Simulation summary

Q: What does HSE06 (relaxed in HSE06) give for interstitial H in amorphous InGaZnO4 (cooled at 270 K/ps) (168-atom sample no. 4, Fermi level at the conduction band minimum, against ½H2) (remark: a learned potential made the glass; not checked against measurements)?
A: The minimum formation energy among the sites for charge +1 is -1.19 eV and the defect formation energy at the lowest-energy site (q = -1, only the hydride counted for q = -1) is 0.24 eV.

Q: What does DFT (PBEsol) give for the band of the bend of OH bonded to Si (mixed with the motion of the slab's own bonds; Si-O stretch of OH bonded to Si; 4 modes per cell) at the reacting site before the step O-H* + HfCp(NMe2)3 → O-Hf(C5H5)(NMe2)2* + HNMe2 on α-cristobalite SiO2(101) with 4.9 single silanols per nm² (1.6 nm² cell) (remark: not checked against measurements)?
A: The I$_{IR}$ per cell (E ⊥ surface) is 37 km/mol.